Within HSE06 ΔSCF on r²SCAN geometries, an In atom (neighbours O at 2.14, 2.16, 2.19, 2.20 and 2.20 Å; H at 1.92 Å; nearest metal In at 3.12 Å; 1.92 Å from the defect) at an O vacancy holding one H (charge -1; as H on metal; the missing O was bonded to 3 In and 1 Ga; nearest metals In at 2.1 Å, In at 2.3 Å, Ga at 2.4 Å, In at 2.6 Å and Ga at 3.7 Å) in InGaZnO4 with an amorphous structure (remark: not checked against measurements; a learned potential made the glass; metals trap two of the electrons, and in HSE06 such forms are almost never as stable as charge +1; without the cell's charged background, about 0.2 eV higher per unit of positive charge) is found to have a core-level In 3d binding-energy shift (relative to its element's mean in the defect-free film) of -0.27 eV.